Calculated properties

When a-(Si0.5Ti0.25Zr0.25)O2 is calculated with r2SCAN with HSE06's shift (remark: a learned potential made the glass), the computed Tauc optical gap is 4.58 eV and the n(633 nm) is 1.833.

We ran r2SCAN with HSE06's shift on amorphous Ti87Si13 oxide (remark: a learned potential made the glass) and found that its computed Tauc optical gap is 4.05 eV and its n(633 nm) is 2.293.